Q: What does r²SCAN+rVV10 give for 1,3-dimethylimidazol-2-ylidene adsorbed on clean (111) surface of copper (0.88 nm² surface unit cell)?
A: The closest C···Cu contact, C of the molecule to Cu of the surface is 1.98 Å and the net Bader charge of the adsorbed molecule is 0.11 e.